Computed values

Sn3Ge2SiN8 in R3m, -0.5% uniaxial strain along [1-100] | HSE06 | computed band gap: 2.10 eV
C30H32N2O2 in No. 2, at 1 GPa | LDA | computed band gap: 0.63 eV
CuAgB2S4 in I-4 | HSE12 | computed band gap: 3.24 eV
Na3 Te4 V1 in No. 217 | HSE03 | computed band gap: 0.72 eV
Ni5AlSe2 in I4/mmm, +2.25% biaxial strain in the (001) plane | HSE06+D3(BJ) | computed band gap: 0.00 eV
CO2 (carbon dioxide) in No. 136, at 8 GPa | HSE06+D3 (remark: doubtful: two programs disagree under rev-vdW-DF2) | computed band gap: 8.48 eV
As1 C1 Cr4 Mn2 in No. 164 | HISS | computed band gap: 0.00 eV
C20H10N2 in No. 2, at 2 GPa | GW (G₀W₀@HSE06) | computed band gap: 2.28 eV
Ca1 Rb2 S4 Zn2 in No. 12 | HSE06 | computed band gap: 3.63 eV
Sc2SiSe in R-3m, +3% uniaxial strain along [11-20], other dimensions held | PBEsol | computed band gap: 0.00 eV
Hf2 S1 Se7 Zr2 in No. 156, (0001) in-plane biaxial strain of +3%, no out-of-plane cell relaxation | HSE06 | computed band gap: 1.26 eV
Mn3 Sn2 in No. 62 | LDA | computed band gap: 0.00 eV